- amorphous In-Zn oxide (In:Zn = 5:1), O atom (bonded to 1 In and 2 Zn at 1.86 to 2.04 Å), defect-free, quenched sample 2: LAK on r²SCAN geometries (remark: such values missed their lab check; a learned potential made the glass) ¹⁷O quadrupolar coupling constant C_Q 4.62 MHz
- MgAl₂O₄ spinel (Fd3̄m), Mo at the Mg position (Mo_Mg): r2SCAN shortest Mo–O bond length, q = +3 1.84 Å, off-centre displacement of the Mo atom at charge +3 0.01 Å, shortest Mo–O bond length, q = +2 1.92 Å, off-centre displacement of the Mo atom at charge +2 0.01 Å, shortest Mo–O bond length, q = +1 2.00 Å, off-centre displacement of the Mo atom at charge +1 0.01 Å
- gaseous GeF2, name: difluorogermylene: CCSD(T)//ωB97X-D3(BJ) IP_vert 11.98 eV
- atomic fluorine adsorbed as a layer on Si-terminated C54-TiSi₂(111), 1.36 nm² cell: rev-vdW-DF2 (remark: not checked against measurements; the surface itself rearranges) E_form per adsorbate (mean, 4.4 nm⁻², F₂(g) reference) -3.98 eV, E_form per adsorbate (mean, 6.6 nm⁻², F₂(g) reference) -3.95 eV, E_form per adsorbate (mean, 8.8 nm⁻², F₂(g) reference) -3.96 eV
- a-GaZnO (Ga:Zn = 1:5), O atom (bonded to 1 Ga and 2 Zn; 2.60 Å from the defect) at an O vacancy holding two H (charge +2; as one H on metal and a hydroxyl; the missing O was bonded to 4 Zn; nearest metals Zn at 2.1 Å, Zn at 2.2 Å, Zn at 2.3 Å, Zn at 2.8 Å and Zn at 3.7 Å): r2SCAN (remark: such values missed their lab check; a learned potential made the glass) ¹⁷O quadrupolar coupling constant C_Q 4.33 MHz, quadrupole asymmetry parameter η 0.47
- fluorinated β-Ga₂O₃(010) with 11.6 F/nm², ligand transfer F* + Si(CH3)4 → CH3* + SiF(CH3)3, which hands CH3 to a top Ga atom (originally bonded to 3 F and 2 O), 1.37 nm² cell: r²SCAN+rVV10 (remark: this method missed its lab check on barriers; a lower path may exist; the product has a lower form; the surface is metastable, as it has a lower form) overall energy barrier, desorption included (largest energy rise from any state to any later state) 1.55 eV
- ZnO (wurtzite), Mg content 50% of cation sites, (0001) film at -1% biaxial strain, one quasi-random Zn24Mg24O48 cell: LDA (remark: not checked against measurements) unit-cell parameter a 3.183 Å, c 5.150 Å
- supported Ag_2 cluster on a single layer of WSe₂, unreacted with the surface: rev-vdW-DF2 (remark: the same calculation in r2SCAN+rVV10 missed its lab check) energy of the heaped or upright form less the flat-lying form -0.04 eV
- the gas-phase reaction InMe2Cl → InMe2 + Cl: PBE0-D3(BJ) (remark: not checked against measurements) bond-breaking enthalpy at 298 K 417.7 kJ/mol, reaction entropy ΔSr (298 K, 1 bar) 134 J/(mol K)
- gaseous YI3, name: yttrium triiodide: CCSD(T)//ωB97X-D3(BJ) (remark: not checked against measurements) IP_vert 9.58 eV, adiabatic ionisation energy 9.11 eV, adiabatic EA 1.87 eV
- adsorbed O₃ on a-Si₂N₂O with coverages of 1.7 nm⁻² NH₂, 3.4 nm⁻² OH and 3.4 nm⁻² NH, coverage 0.85 per nm², intact: r²SCAN+rVV10 (remark: not checked against measurements; the gap nearly closes, so it's sensitive to the cell and method; one small patch, and a learned potential made the glass; the surface is metastable, as it has a lower form; at best metastable, as a reacted form is lower in r2SCAN+rVV10) E_ads (negative for stable adsorption) -0.54 eV
- CH₃-terminated amorphous SiO₂ (4.1 Si-CH₃ nm⁻²), C atom (in a molecule with no bond to the surface; bonded to 2 H, N and C; one of 4 alike) of intact adsorbed Hf(NEtMe)4, coverage 0.69 per nm²: HSE06 ΔSCF on r²SCAN+rVV10 geometries (remark: its lab check passed, but had no case like this; one small patch, and a learned potential made the glass) C 1s binding energy (referenced to the vacuum level of the adsorbate-free surface, calibrated to one measured line) 290.12 eV
- gaseous Zr(OH)3⁺, singlet, cation of: trihydroxozirconium: ωB97X-D3(BJ) ZPE 1.063 eV, minimum harmonic frequency ω_min 112 cm⁻¹, maximum harmonic vibrational wavenumber 3918 cm⁻¹
- clean monoclinic ZrO₂(1̄11) surface, reaction Zr* + TiCl4(g) → [1 Ti in Zr's place]* + ZrCl4(g) at a top Zr atom (originally bonded to 6 O), 1.33 nm² cell: r²SCAN+rVV10 (remark: not checked against measurements) calculated reaction energy of the conversion reaction 0.70 eV
- AlN (wurtzite), Sc content 8.33% of cation sites, (0001) film at 0% biaxial strain, one quasi-random Al44Sc4N48 cell: PBEsol (remark: the same calculation in HSE06 missed its lab check) theoretical E_gap (counting any defect levels) 4.0 eV
- the gas-phase ligand exchange TiI4 + BH3 → TiHI3 + BH2I: CCSD(T)//ωB97X-D3(BJ) (remark: not checked against measurements) enthalpy of reaction at 298 K 104.5 kJ/mol
- gas-phase ion-pair formation e⁻ + InH2(SiMe3) → InH(SiMe3)⁺ + H⁻ + e⁻: CCSD(T)//ωB97X-D3(BJ) (remark: not checked against measurements) thermochemical threshold at 0 K 7.96 eV
- a-GaZnO (Ga:Zn = 1:1), Ga atom (bonded to 4 O; 3.67 Å from the defect) at an O vacancy (charge +2; the missing O was bonded to 1 Ga and 3 Zn; nearest metals Ga at 2.1 Å, Zn at 2.2 Å, Zn at 2.2 Å, Zn at 2.2 Å and Ga at 3.0 Å): HSE06 on r²SCAN geometries (remark: such values missed their lab check; a learned potential made the glass; includes a lasting rearrangement of the glass) NQCC C_Q for Ga-71 22.4 MHz
- amorphous multicomponent oxide with In, Ga and Zn cations in a mole ratio of 10:1:1, O atom (bonded to 3 In at 2.03 to 2.14 Å), defect-free, quenched sample 3: r²SCAN with semicore states (remark: such values missed their lab check; a learned potential made the glass) ¹⁷O quadrupolar coupling constant C_Q 3.69 MHz
- aqueous conversion of [CeF3(H2O)3] (distorted octahedral, doublet) to [CeF3(H2O)2] (trigonal bipyramidal, doublet), balanced by liquid water: PBE0-D3(BJ)/SMD//B3LYP-D4 with no outer waters (remark: not checked against measurements) Gibbs energy change under standard-state conditions at 25 °C -4.5 kJ/mol
- bare CoSi₂(111) slab whose topmost trilayer is Si–Co–Si, N atom (bonded to 2 C and Hf) of intact adsorbed Hf(NMe2)4, coverage 0.91 per nm²: r²SCAN on r²SCAN+rVV10 geometries ground-state partial charge on N from Bader analysis -1.28 e
- dissociation of CHC* into C2* and H* on the Si-terminated HfSi(210) surface (lattice parameters b < c < a): harmonic transition-state theory on RPBE//rev-vdW-DF2 200 °C forward rate constant, log10(k/s⁻¹) 2.1, 300 °C forward rate constant, log10(k/s⁻¹) 4.0, 400 °C forward rate constant, log10(k/s⁻¹) 5.4, log10 of the reverse reaction rate per site in s⁻¹ at unit coverages and 300 °C 6.3
- a free-standing (111) film of 5 cation layers cut from monoclinic (P21/c) Hf0.5Zr0.5O2, Hf and Zr in alternate planes, with 4 × (O replaced by 2 F) on each face per 49 Å² cell: r²SCAN+rVV10 (remark: not checked against measurements) mean bond length of F bound to 3 cations (inside the film) 2.27 Å, mean Bader charge of F bound to 3 cations (inside the film) -0.80 e
- La2O3 (P-3m1), A-type structure: RPBE a-axis lattice constant 3.962 Å, lattice constant c 6.287 Å; vs experiment: a = 3.945, c = 6.151 Å (hexagonal)